First-principles data

Formula & Symmetry & System & Method & Result \\
\hline
AlZnBaSi$_{2}$ & I$\bar{4}$m2 & (1 0 0) slab, 8.9-Å-thick slab & DFT (PBEsol) & density of states within about 0.2 eV of the Fermi level 0.337 states/eV per atom \\
MnSeTe & P3m1 & sheet, 2 layers & hybrid DFT (HSE06) & theoretical band gap 0.00 eV \\